Simulation summary

MgPbSSe (P-6m2) (+0.8% biaxial strain in the (0001) plane) was studied in LDA, where its volume per atom equals 22.5 A^3/atom.
Within r2SCAN, tetragonal CuFe2Ru9 (P4/mmm, tetragonal) (remark: doubtful) is found to have a volume per atom of 13.3 A^3/atom.